Simulation summary

At the r²SCAN+SOC level, Pd2AuSn4(10-11) surface [R-3m] (7.5 Å film) shows a density of states N(E) averaged over approximately EF ± 0.2 eV of 0.354 states/eV per atom.
According to r2SCAN, Fe7Ga3 [C2/m] has a density of states N(E) averaged over approximately EF ± 0.2 eV of 0.436 states/eV per atom, an electron spin polarization in an energy window around EF of -19.66 % and a max. atomic spin moment ms of 2.666 Bohr magnetons.
At the HSE06 level, Mn3Pt2Ni5(110) surface [Pmmm] (4.2 Å film) shows a density of states N(E) averaged over approximately EF ± 0.2 eV of 0.241 states/eV per atom, an electron spin polarization in an energy window around EF of -7.57 % and a max. atomic spin moment ms of 4.221 Bohr magnetons.
According to r2SCAN, Ru2PtAl3(101) surface [P4/mmm] (11.4 Å film) (remark: doubtful) has a density of states N(E) averaged over approximately EF ± 0.2 eV of 0.457 states/eV per atom.
According to HSE12s, the (11-20) surface of CaNbB4 [P6/mmm] (6.2 Å film) has a density of states N(E) averaged over approximately EF ± 0.2 eV of 0.348 states/eV per atom.
At the r2SCAN level, a (10-10) film of Zr6Ga2Al (about 13 Å thick (on the ordered crystal's own axes), with In for the outermost Ga) shows a density of states N(E) averaged over approximately EF ± 0.2 eV of 1.222 states/eV per atom.
According to AM05, a (110)-oriented slab of ZrNi2Ga (about 8 Å thick, with Al for the outermost Ga) has a density of states N(E) averaged over approximately EF ± 0.2 eV of 0.581 states/eV per atom.
At the PBEsol level, a (10-10)-oriented slab of CaSn2 (about 12 Å thick, with Pb for the outermost Sn) shows a density of states N(E) averaged over approximately EF ± 0.2 eV of 0.392 states/eV per atom.